Simulation summary

According to rev-vdW-DF2, a parallel bilayer of HfSe2 on GaSe in AbbA AbC stacking (sites lettered from the bottom, anions in capitals, strained to a common lattice) (remark: not checked against measurements; sensitive to the choice of valence shells) has a ΔE_stack (reference: AbbA BcA) of 73.56 meV per unit cell and a vertical separation between the closest atomic planes of neighboring layers of 3.737 Å.

According to r2SCAN+rVV10, a parallel bilayer of HfS2 on GaS with its upper layer shifted 5/6 of the cell's long diagonal from AbbA AbC stacking (sites lettered from the bottom, anions in capitals, strained to a common lattice, AbbA BcA is at 1/3) (remark: not checked against measurements) has a ΔE_stack (reference: AbbA BcA) of 44.33 meV per unit cell, a vertical separation between the closest atomic planes of neighboring layers of 3.454 Å and an electrostatic potential of the top vacuum region relative to the bottom one of -68.8 mV.

According to rev-vdW-DF2, a parallel bilayer of CdI2-type CaCl2 on InSe in AbbA AbC stacking (sites lettered from the bottom, anions in capitals, strained to a common lattice) (remark: not checked against measurements; sensitive to the choice of valence shells) has a ΔE_stack (reference: AbbA BcA) of 64.03 meV per unit cell and a vertical separation between the closest atomic planes of neighboring layers of 3.773 Å.

According to r2SCAN+rVV10, a parallel bilayer of PtS2 on GaS with its upper layer shifted 1/6 of the cell's long diagonal from AbbA AbC stacking (sites lettered from the bottom, anions in capitals, strained to a common lattice, AbbA BcA is at 1/3) (remark: not checked against measurements) has a ΔE_stack (reference: AbbA BcA) of 49.66 meV per unit cell, a vertical separation between the closest atomic planes of neighboring layers of 3.485 Å and an electrostatic potential of the top vacuum region relative to the bottom one of -89.8 mV.

According to r2SCAN+rVV10, 1L CdBr2 on 1L InSe with parallel alignment and AbbA-CaB stacking order (sites lettered from the bottom, anions in capitals, strained to a common lattice) (remark: not checked against measurements) has a ΔE_stack (reference: AbbA BcA) of 0.08 meV per unit cell, a vertical separation between the closest atomic planes of neighboring layers of 3.171 Å, an electrostatic potential of the top vacuum region relative to the bottom one of 69.9 mV, an interlayer shear mode (SM) frequency for rigid layers of 12.9 cm-1, an interlayer breathing mode of rigid layers of 24.0 cm-1 and a transferred electron density Δn (bottom layer → top layer) of -1.98 ×10¹² cm⁻².

According to HSE06-D3(BJ) on r2SCAN+rVV10 geometries, a parallel bilayer of PtSe2 on GaSe in AbbA AbC stacking (sites lettered from the bottom, anions in capitals, strained to a common lattice) (remark: not checked against measurements; sensitive to the layer spacing, which this method didn't relax) has a ΔE_stack (reference: AbbA BcA) of 140.48 meV per unit cell.

At the r2SCAN+rVV10 level, a parallel bilayer of CdI2-type PbCl2 on InSe with its upper layer shifted 1/6 of the cell's long diagonal from AbbA AbC stacking (sites lettered from the bottom, anions in capitals, strained to a common lattice, AbbA BcA is at 1/3) (remark: not checked against measurements) shows a ΔE_stack (reference: AbbA BcA) of 48.50 meV per unit cell, a vertical separation between the closest atomic planes of neighboring layers of 3.475 Å and an electrostatic potential of the top vacuum region relative to the bottom one of 40.0 mV.

According to optB86b-vdW, a parallel bilayer of SnS2 on GaSe in AbbA AbC stacking (sites lettered from the bottom, anions in capitals, strained to a common lattice) (remark: not checked against measurements; sensitive to the choice of valence shells) has a ΔE_stack (reference: AbbA BcA) of 78.77 meV per unit cell and a vertical separation between the closest atomic planes of neighboring layers of 3.755 Å.